Calculated properties

We ran GGA-PBEsol on orthorhombic BaCaZr2O6 in Amm2 and found that its ΔE relative to P4/mmm (form 1) is -25.18 meV/atom.
We ran r2SCAN meta-GGA on L12 PdCu3 (started as P4/mmm (form 2)) (remark: doubtful: it includes the strain energy of another functional's geometry) and found that its ΔE relative to P4/mmm (form 1) is 3.63 meV/atom.